Formula; Symmetry; Case; Functional; Remark; Result
rhombohedral LaAlO3; R-3c; Mg on Al's site, net spin 1 μB at charge 0 and 0 μB at charge -1; HSE06; -; "mass-weighted lattice relaxation ΔQ between the 0 and -1 charge states 2.58 amu^½ Å; maximum displacement of any atom between the q = 0 and q = -1 geometries 0.17 angstrom"
tetragonal germania; -; vanadium substituting for Ge, N↑ − N↓ equivalent to 1 μB at q = 0 and 2 μB at q = -1; DD-r2SCAN; -; "mass-weighted lattice relaxation ΔQ between the 0 and -1 charge states 0.90 amu^½ Å; maximum displacement of any atom between the q = 0 and q = -1 geometries 0.07 angstrom"
anatase (titania); -; N substituting for O, spin magnetic moments of 2 and 1 μB in charge states +3 and +2, respectively, metastable in charge state +2; DD-r2SCAN; one charge is never the lowest (negative U); "mass-weighted lattice relaxation ΔQ between the +3 and +2 charge states 4.22 amu^½ Å; maximum displacement of any atom between the q = +3 and q = +2 geometries 0.63 angstrom"
beta-silicon nitride; No. 176; O at an interstitial site adjacent to O at an interstitial site, N↑ − N↓ equivalent to 1 μB at q = -1 and 0 μB at q = -2; HSE06; -; "mass-weighted lattice relaxation ΔQ between the -1 and -2 charge states 3.12 amu^½ Å; maximum displacement of any atom between the q = -1 and q = -2 geometries 0.47 angstrom"
monoclinic ZrO2; P21/c; interstitial Zr, net spin 0 μB at charge 0 and 1 μB at charge -1, in a metastable form at charge 0; HSE06; -; "mass-weighted lattice relaxation ΔQ between the 0 and -1 charge states 7.36 amu^½ Å; maximum displacement of any atom between the q = 0 and q = -1 geometries 0.65 angstrom"
4H-SiC; P63mc; S on C's site next to interstitial C, on the hexagonal site of C, net spin 0 μB at charge +2 and 1 μB at charge +1; DD-r2SCAN; "it has rearranged away from the named sites; the pair isn't bound at some charges"; "mass-weighted lattice relaxation ΔQ between the +2 and +1 charge states 3.52 amu^½ Å; maximum displacement of any atom between the q = +2 and q = +1 geometries 0.43 angstrom"
HZO; No. 7; missing O atom adjacent to Si substituting for Hf, O position, neighbour shell 2 Hf + 1 Zr averaging 2.11 Å, spin moment 1 μB at q = +1, 0 μB at q = 0, metastable at q = +1; HSE06; "it has rearranged away from the named sites; one charge is never the lowest (negative U)"; "mass-weighted lattice relaxation ΔQ between the +1 and 0 charge states 3.35 amu^½ Å; maximum displacement of any atom between the q = +1 and q = 0 geometries 0.31 angstrom"
a regular O atom (as a self-trapping site) near the interface of amorphous HfO2 on amorphous In3GaZn2O8; -; 1.3 Å into the amorphous In3GaZn2O8 from interface 1, at a site bonded to 1 Hf + 2 In; HSE06; "one site in one model; a metastable level; the glass itself may hold the carrier; this method missed its lab check; includes rebonding"; 1D configuration coordinate offset ΔQ, charge states +2/+1 4.9 amu^½ Å